Calculated properties

BaSrZr2O6 (Pmm2)
functional: HSE06@PBE
calculated smallest direct gap: 5.484 eV

sulvanite-type Cu3S4Ta
functional: DFT-HSE06
calculated smallest direct gap: 3.445 eV

AlO3Y (Imma), +2% biaxial strain in the (001) plane
functional: DFT-PBEsol
calculated smallest direct gap: 4.451 eV

GeO4Si (P21/c), +1.2% biaxial strain in the (010) plane
functional: DFT (LDA)
calculated smallest direct gap: 2.208 eV